Simulation summary

r2SCAN+U gives NaMnO₂ [#63] an E_form of -2.03 eV per atom.
HSEsol predicts that SrCN₂ [#140] has an E_form of -0.87 eV per atom. Experiment gives SrCN2 (phase not stated) a formation enthalpy of -72.5 kcal/mol (298 K).